DFT results

Formula  System  Functional  Remark  Result
Mo–O bond cleavage in MoO2(OH)-OMoO2OH (a cluster model of MoO3) by HF in aqueous solution  1 further explicit water, etchant at 1 mol/L, a path on which the metal first binds the new group  ωB97M-V/SMD//B3LYP-D4  this method missed its lab check; a lower path may exist; rough, as its top isn't a saddle; the metal has fewer neighbors than in many solids, so may react far more easily than its film; the metal may hold too few waters; ωB97M-V's barriers on metals are below measured ones; forms with a further bridge, which can be much lower, were left out  gas-phase electronic term ΔE‡_gas of the Gibbs energy of activation at 25 °C 59.3 kJ mol⁻¹; solvation part of ΔG_act (continuum model, T = 25 °C) -3.5 kJ mol⁻¹; vibrational zero-point term in the activation Gibbs energy at T = 25 °C -7.6 kJ mol⁻¹; thermal enthalpy contribution to the Gibbs free energy of activation at 25 °C -1.3 kJ mol⁻¹; entropic contribution (−TΔS‡) to the Gibbs free energy of activation at 25 °C 0.7 kJ mol⁻¹
aqueous cleavage of the Si-O bond of Si(OSi(OH)3)2F-OSi(OH)3 (a cluster model of SiO2) by OH⁻  3 further explicit waters, etchant at 1 mol/L, associative path  ωB97M-V/SMD//B3LYP-D4  this method missed its lab check; rough, as its top isn't a saddle  gas-phase electronic term ΔE‡_gas of the Gibbs energy of activation at 25 °C 51.8 kJ mol⁻¹; solvation part of ΔG_act (continuum model, T = 25 °C) -4.7 kJ mol⁻¹; vibrational zero-point term in the activation Gibbs energy at T = 25 °C 2.2 kJ mol⁻¹
the aqueous oxidation of the Si-H bond of SiF3-H by peracetic acid with HF  3 further explicit waters, etchant at 1 mol/L, its parts already together, multistep oxidation  ωB97M-V/SMD//B3LYP-D4  this method missed its lab check  gas-phase electronic term ΔE‡_gas of the Gibbs energy of activation at 25 °C 113.8 kJ mol⁻¹; solvation part of ΔG_act (continuum model, T = 25 °C) -38.9 kJ mol⁻¹; vibrational zero-point term in the activation Gibbs energy at T = 25 °C -4.5 kJ mol⁻¹; thermal enthalpy contribution to the Gibbs free energy of activation at 25 °C -3.3 kJ mol⁻¹; entropic contribution (−TΔS‡) to the Gibbs free energy of activation at 25 °C 7.7 kJ mol⁻¹
the aqueous cleavage of the Si-C bond of SiF3-CH2F (a cluster model of a low-k film, as made or after a plasma) by OH⁻  3 further explicit waters, etchant at 1 mol/L, associative path  ωB97M-V/SMD//B3LYP-D4  this method missed its lab check  gas-phase electronic term ΔE‡_gas of the Gibbs energy of activation at 25 °C 166.2 kJ mol⁻¹; solvation part of ΔG_act (continuum model, T = 25 °C) -22.8 kJ mol⁻¹; vibrational zero-point term in the activation Gibbs energy at T = 25 °C -11.6 kJ mol⁻¹; thermal enthalpy contribution to the Gibbs free energy of activation at 25 °C -3.4 kJ mol⁻¹; entropic contribution (−TΔS‡) to the Gibbs free energy of activation at 25 °C 8.0 kJ mol⁻¹
aqueous cleavage of the Si-O bond of Si(OH)3-OAs(OH)2 (a cluster model of arsenic-doped oxide) by two HF  3 further explicit waters, etchant at 1 mol/L, its parts already together, associative path  ωB97M-V/SMD//B3LYP-D4  this method missed its lab check  gas-phase electronic term ΔE‡_gas of the Gibbs energy of activation at 25 °C -32.7 kJ mol⁻¹; solvation part of ΔG_act (continuum model, T = 25 °C) 17.1 kJ mol⁻¹; vibrational zero-point term in the activation Gibbs energy at T = 25 °C 12.9 kJ mol⁻¹; thermal enthalpy contribution to the Gibbs free energy of activation at 25 °C -2.2 kJ mol⁻¹; entropic contribution (−TΔS‡) to the Gibbs free energy of activation at 25 °C 59.5 kJ mol⁻¹
the aqueous cleavage of the Si-O bond of Si(OH)2-O in the ring Si(OH)2O(SiH2O) (a cluster model of strained SiO2) by HF2⁻ with NH4⁺  3 further explicit waters, etchant at 1 mol/L, its parts already together, associative path  ωB97M-V/SMD//B3LYP-D4  this method missed its lab check  gas-phase electronic term ΔE‡_gas of the Gibbs energy of activation at 25 °C -2.9 kJ mol⁻¹; solvation part of ΔG_act (continuum model, T = 25 °C) -36.2 kJ mol⁻¹; vibrational zero-point term in the activation Gibbs energy at T = 25 °C 8.2 kJ mol⁻¹; thermal enthalpy contribution to the Gibbs free energy of activation at 25 °C -1.8 kJ mol⁻¹; entropic contribution (−TΔS‡) to the Gibbs free energy of activation at 25 °C 55.7 kJ mol⁻¹
the aqueous cleavage of the Si-N bond of Si(CH3)(OH)2-NHSiH3 (a cluster model of SiCN) by HF with HCl  3 further explicit waters, etchant at 1 mol/L, its parts already together, associative path  ωB97M-V/SMD//B3LYP-D4  this method missed its lab check; ωB97M-V's Si-N barriers are far below those from measured etch rates  gas-phase electronic term ΔE‡_gas of the Gibbs energy of activation at 25 °C 56.5 kJ mol⁻¹; solvation part of ΔG_act (continuum model, T = 25 °C) -34.0 kJ mol⁻¹; vibrational zero-point term in the activation Gibbs energy at T = 25 °C -1.7 kJ mol⁻¹; thermal enthalpy contribution to the Gibbs free energy of activation at 25 °C -2.3 kJ mol⁻¹; entropic contribution (−TΔS‡) to the Gibbs free energy of activation at 25 °C 4.7 kJ mol⁻¹
aqueous Ti(OH)3-OTi(OH)3 + OH⁻ reaction (Ti–O cleavage, TiO2 cluster model)  2 further explicit waters, etchant at 1 mol/L, hydrolysis  ωB97M-V/SMD//B3LYP-D4  this method missed its lab check; the metal has fewer neighbors than in many solids, so may react far more easily than its film; the metal may hold too few waters; ωB97M-V's barriers on metals are below measured ones; forms with a further bridge, which can be much lower, were left out  gas-phase electronic term ΔE‡_gas of the Gibbs energy of activation at 25 °C 76.8 kJ mol⁻¹; solvation part of ΔG_act (continuum model, T = 25 °C) -32.1 kJ mol⁻¹; vibrational zero-point term in the activation Gibbs energy at T = 25 °C -7.7 kJ mol⁻¹; thermal enthalpy contribution to the Gibbs free energy of activation at 25 °C 0.2 kJ mol⁻¹; entropic contribution (−TΔS‡) to the Gibbs free energy of activation at 25 °C -0.1 kJ mol⁻¹
attack of HF2⁻, accompanied by NH4⁺, that cleaves the Ge–Si bond of GeH(OH)2-SiH3 (a molecular model of SiGe) in water  3 further explicit waters, etchant at 1 mol/L, its parts already together, associative path  ωB97M-V/SMD//B3LYP-D4  this method missed its lab check; ωB97M-V's barriers for Ge and SiGe are far above those from measured etch rates  gas-phase electronic term ΔE‡_gas of the Gibbs energy of activation at 25 °C 81.5 kJ mol⁻¹; solvation part of ΔG_act (continuum model, T = 25 °C) 6.9 kJ mol⁻¹; vibrational zero-point term in the activation Gibbs energy at T = 25 °C 7.0 kJ mol⁻¹; thermal enthalpy contribution to the Gibbs free energy of activation at 25 °C -2.8 kJ mol⁻¹; entropic contribution (−TΔS‡) to the Gibbs free energy of activation at 25 °C 58.0 kJ mol⁻¹
the aqueous cleavage of the Si-O bond of SiF3-OSi(OH)3 (a cluster model of SiO2) by F⁻  4 further explicit waters, etchant at 1 mol/L, associative path  ωB97M-V/SMD//B3LYP-D4  this method missed its lab check  gas-phase electronic term ΔE‡_gas of the Gibbs energy of activation at 25 °C 180.1 kJ mol⁻¹; solvation part of ΔG_act (continuum model, T = 25 °C) -150.3 kJ mol⁻¹; vibrational zero-point term in the activation Gibbs energy at T = 25 °C 1.7 kJ mol⁻¹; thermal enthalpy contribution to the Gibbs free energy of activation at 25 °C -6.0 kJ mol⁻¹; entropic contribution (−TΔS‡) to the Gibbs free energy of activation at 25 °C 14.5 kJ mol⁻¹
Si(OSiH3)3–OH + H2O (aqueous Si–O cleavage assisted by H2SO4, SiO2 cluster model)  3 further explicit waters, etchant at 1 mol/L, its parts already together, associative path  ωB97M-V/SMD//B3LYP-D4  this method missed its lab check  gas-phase electronic term ΔE‡_gas of the Gibbs energy of activation at 25 °C -36.0 kJ mol⁻¹; solvation part of ΔG_act (continuum model, T = 25 °C) 43.5 kJ mol⁻¹; vibrational zero-point term in the activation Gibbs energy at T = 25 °C 7.6 kJ mol⁻¹; thermal enthalpy contribution to the Gibbs free energy of activation at 25 °C 0.9 kJ mol⁻¹; entropic contribution (−TΔS‡) to the Gibbs free energy of activation at 25 °C 56.8 kJ mol⁻¹
HF/H3PO4 attack on the Si–N bond of Si(OSiH3)(NH2)2–NHSiH3 (SiON cluster model) in water  3 further explicit waters, etchant at 1 mol/L, its parts already together, associative path  ωB97M-V/SMD//B3LYP-D4  this method missed its lab check; probably overstates the barrier, as another protonated group would leave first; another of the molecules may react from a side branch more easily; ωB97M-V's Si-N barriers are far below those from measured etch rates  gas-phase electronic term ΔE‡_gas of the Gibbs energy of activation at 25 °C 116.0 kJ mol⁻¹; solvation part of ΔG_act (continuum model, T = 25 °C) -20.0 kJ mol⁻¹; vibrational zero-point term in the activation Gibbs energy at T = 25 °C -9.0 kJ mol⁻¹; thermal enthalpy contribution to the Gibbs free energy of activation at 25 °C 2.5 kJ mol⁻¹; entropic contribution (−TΔS‡) to the Gibbs free energy of activation at 25 °C -8.3 kJ mol⁻¹
In(NH2)2(NH3)-NHIn(NH2)2(NH3) + H2O2(aq) In-N bond-cleavage step without O-O scission, on a cluster model of InN  3 further explicit waters, etchant at 1 mol/L, a path on which the metal first binds the new group  ωB97M-V/SMD//B3LYP-D4  this method missed its lab check; the metal has fewer neighbors than in many solids, so may react far more easily than its film; the metal may hold too few waters; ωB97M-V's barriers on metals are below measured ones; forms with a further bridge, which can be much lower, were left out  gas-phase electronic term ΔE‡_gas of the Gibbs energy of activation at 25 °C 98.5 kJ mol⁻¹; solvation part of ΔG_act (continuum model, T = 25 °C) -47.8 kJ mol⁻¹; vibrational zero-point term in the activation Gibbs energy at T = 25 °C -3.2 kJ mol⁻¹; thermal enthalpy contribution to the Gibbs free energy of activation at 25 °C 0.6 kJ mol⁻¹; entropic contribution (−TΔS‡) to the Gibbs free energy of activation at 25 °C -2.7 kJ mol⁻¹
B–N bond breaking in the BN model cluster B(NH2)(OH)–NHB(NH2)2 by HF in water  3 further explicit waters, etchant at 1 mol/L, associative path  ωB97M-V/SMD//B3LYP-D4  this method missed its lab check; probably overstates the barrier, as another protonated group would leave first  gas-phase electronic term ΔE‡_gas of the Gibbs energy of activation at 25 °C 86.0 kJ mol⁻¹; solvation part of ΔG_act (continuum model, T = 25 °C) -36.9 kJ mol⁻¹; vibrational zero-point term in the activation Gibbs energy at T = 25 °C -7.2 kJ mol⁻¹; thermal enthalpy contribution to the Gibbs free energy of activation at 25 °C 1.1 kJ mol⁻¹; entropic contribution (−TΔS‡) to the Gibbs free energy of activation at 25 °C -4.3 kJ mol⁻¹
Si-Ge bond oxidation in an aqueous medium with ClO⁻ as the oxidant (SiGe represented by a SiH3-GeH3 cluster)  3 further explicit waters, etchant at 1 mol/L, one-step oxidation  ωB97M-V/SMD//B3LYP-D4  this method missed its lab check; only the oxidant's O transfer was searched, and its Cl transfer may be much faster; ωB97M-V's barriers for Ge and SiGe are far above those from measured etch rates  gas-phase electronic term ΔE‡_gas of the Gibbs energy of activation at 25 °C -48.8 kJ mol⁻¹; solvation part of ΔG_act (continuum model, T = 25 °C) 47.3 kJ mol⁻¹; vibrational zero-point term in the activation Gibbs energy at T = 25 °C 9.5 kJ mol⁻¹; thermal enthalpy contribution to the Gibbs free energy of activation at 25 °C -2.1 kJ mol⁻¹; entropic contribution (−TΔS‡) to the Gibbs free energy of activation at 25 °C 56.1 kJ mol⁻¹
SiF3–OSi(OH)3 + H2O (aqueous Si–O cleavage assisted by HF, SiO2 cluster model)  3 further explicit waters, etchant at 1 mol/L, associative path  ωB97M-V/SMD//B3LYP-D4  this method missed its lab check; another of the molecules may react from a side branch more easily  gas-phase electronic term ΔE‡_gas of the Gibbs energy of activation at 25 °C 58.4 kJ mol⁻¹; solvation part of ΔG_act (continuum model, T = 25 °C) -98.7 kJ mol⁻¹; vibrational zero-point term in the activation Gibbs energy at T = 25 °C 13.4 kJ mol⁻¹; thermal enthalpy contribution to the Gibbs free energy of activation at 25 °C -5.5 kJ mol⁻¹; entropic contribution (−TΔS‡) to the Gibbs free energy of activation at 25 °C 68.9 kJ mol⁻¹